Calculated properties

aluminum on the indium site with added hydrogen near the interface of a-HfO2 on a-In2O3, 3.0 Å into the amorphous In2O3 from interface 1 by HISS (remark: one site in one model; a metastable level in HSE06; the same calculation in HSE06 missed its lab check) => Et − Ev (+2/+1), a-In2O3 1.19 eV